{"compound": "cubic AlSb", "space_group": "F-43m", "system": "recoil event initiated on the aluminum sublattice, 144-atom simulation box at 0 K, 4 bonded Sb neighbours, impulse along [0.34 0.92 -1] at 49° to the direction towards one of them, Al atom 4.2 Å forward along the recoil axis and 1.1 Å off it", "method": "r²SCAN molecular dynamics", "remark": "not checked against measurements", "displacement threshold energy E_d for creating a stable defect of any kind [eV]": 7.24, "TDE for Frenkel pair production (PKA or any other atom) [eV]": 7.24}
{"compound": "WSe2", "system": "recoiling W atom, 2H polytype, bonded to 6 Se, 150-atom cell at 0 K, at r2SCAN+rVV10's lattice, kicked along [1 -0.71 -0.29 -0.73], 24° from pointing at a bonded neighbour, on a line that passes 1.0 Å from the Se atom 2.3 Å ahead", "method": "r²SCAN molecular dynamics", "remark": "not checked against measurements", "displacement threshold energy E_d for creating a stable defect of any kind [eV]": 26.0, "TDE for Frenkel pair production (PKA or any other atom) [eV]": 31.1}